Task: estimate the r2SCAN meta-GGA result for Cs2TcO3F3 (space group R3m).
Answer: total magnetic moment per atom 0.00 μ_B/atom